crystal & symmetry & method & result & lab value \\
\hline
B2 FeSi & - & DFT (r2SCAN) & formation energy -0.27 eV/atom & FeSi (P213): formation enthalpy -18.8 kcal/mol, or -0.408 eV/atom (293 K, aluminium solution calorimetry) \\
Rh1 Te3 & Pmma & r2SCAN+D4 & magnetic moment 0.00 μB/atom & - \\
LaRe2Si2 & Imma & PBEsol, Reuss's bound at 300 K & Reuss bulk modulus at 300 K by PBEsol 146 GPa & - \\
Y3ScS2 & P4mm & linear response in PBEsol & electron-phonon coupling λ 0.39 & - \\
F9 Hg6 Ta1 Te4 & P3m1 & DFT (r2SCAN) & computed Kane energy of the transition across the least direct gap 0.62 eV & - \\
Br6 Mn1 Sr1 & R$\bar{3}$ & r2SCAN+U+rVV10 & density 4.32 g/cm³; energy above competing phases 162 meV/atom & - \\
Cd1 Cl1 F1 & R$\bar{3}$m & rev-vdW-DF2 & magnetic moment 0.00 μB/atom & - \\
C1 I3 O2 Sb1 & R32 & r2SCAN+D4 & formation energy -0.67 eV/atom & - \\